Computed values

| Crystal | Space group | Theory | Bare Drude plasma energy [eV] | Lowest unscreened intraband plasma energy over electric-field directions [eV] | Energy of the lowest-lying plasmon [eV] | Photon-energy span of the clear window above the plasmon [eV] | Quasi-static Q$_{LSPR}$ (−ε$_1$/ε$_2$) at 633 nm | Absorptance averaged over the solar spectrum in the opaque limit [%] |
|---|---|---|---|---|---|---|---|---|
| Au2 Ba1 Ca1 | Amm2, #38 | r2SCAN | 3.79 | 2.95 | 2.14 | 0.00 | 0.54 | 45 |